Task: estimate the GGA-PBE result for a (100) slab of ordered In0.5Ga0.5N (No. 31) (8.5 Å slab).
Answer: electron affinity (EA) 4.71 eV

Task: estimate the SCAN result for a (001) slab of rock-salt SnTe (19.2 Å slab).
Answer: VBM depth below vacuum 4.17 eV

Task: estimate the HSEsol result for a sheet of GeSe.
Answer: theoretical VBM–CBM gap 1.56 eV

Q: What does GGA-PBE give for GaAlAsSb (No. 25)?
A: The shear modulus (VRH average) is 33.29 GPa and the isotropic Young's modulus in the Voigt–Reuss–Hill (VRH) scheme is 82.95 GPa.

Q: What does GGA-PBEsol give for the (110) surface of ZrTiGe2Si2 (F222) (6.6 Å film)?
A: The D(E) averaged from about 0.2 eV below to about 0.2 eV above E_F is 0.497 states/eV per atom.

Task: estimate the GGA-PBEsol result for Hf2S (No. 194).
Answer: D(E) averaged from about 0.2 eV below to about 0.2 eV above E_F 0.425 states/eV per atom

Task: estimate the GGA-PBE result for an In-for-Fe substitution (In(Fe)) (site 3 of 3) in CrFeTe2 (No. 156) (16.7% In doping).
Answer: D(E) averaged from about 0.4 eV below to about 0.4 eV above E_F 0.719 states/eV per atom, spin polarization P close to the Fermi level 21.54 %, total spin moment per cell 25.22 μ_B and largest local magnetic moment (spin contribution) 3.380 μ_B

Task: estimate the DFT-LDA result for a (10-10) slab of TiSiC2 (No. 186) (5.6 Å slab).
Answer: electron affinity (EA) 4.46 eV

Q: What does HSE give for Li2CoTiO4 (No. 12) (remark: doubtful)?
A: The theoretical largest eigenvalue gap in the neighborhood of the Fermi level is 2.367 eV.

Q: What does GGA-PBE give for TiTaN (Cmmm)?
A: The theoretical VBM–CBM gap is 0.00 eV.

Q: What does GGA-PBEsol give for ZrTiN2 (P4/mmm) (under +1.5% of biaxial strain in the (001) plane)?
A: The lattice constant a is 3.167 Å and the c is 4.377 Å.

Q: What does GGA-PBEsol give for neutral Cu on the P site (Cu(P)) in SrCuP (No. 194) (pure-element reservoirs, 24-atom supercell)?
A: The energy of formation is 3.16 eV.